r²SCAN+rVV10 gives the etch step (*O)Si(OH)3 + H2O(g) → *OH + Si(OH)4(g) (H2O breaking the last Si-O back bond, with a neighbouring group of the surface as the proton's relay; once the site has reacted with 1 H2O) on amorphous SiO2 slab with an areal density of 4.1 OH per nm² (at a site where one Si atom starts bonded to O at 1.61, O at 1.62, O at 1.63, O at 1.64 Å, 1.45 nm² cell) (remark: this method missed its lab check on barriers; a higher saddle may lie on the way; one patch of a glass that a learned potential made; one site of one small amorphous model; the surface is metastable, as it has a lower form) an intrinsic barrier from the adsorbed state of 1.38 eV and an overall energy barrier, desorption included (largest energy rise from any state to any later state) of 1.63 eV. HSE06-D3(BJ)//r²SCAN+rVV10 with a ωB97M-V cluster correction gives the etch step (*Si)GeH2(OH) + HF(g) + H2O(g) → *SiH + GeH2F(OH)(g) + H2O(g) (HF breaking the last Ge-Si back bond, with H2O as the proton's relay) on Si(111), with one H on each top Si atom (1.15 nm² cell) (remark: r2SCAN+rVV10 missed its lab check on barriers; a higher saddle may lie on the way; a lower path may exist; the reference surface relaxed to a lower form; the saddle covers only part of the step) a ΔE‡ relative to the adsorbed reactants of 1.91 eV, a transition state energy ETS referenced to the free reactants of 1.01 eV and an E(TS) − E(adsorbed products) of 1.75 eV.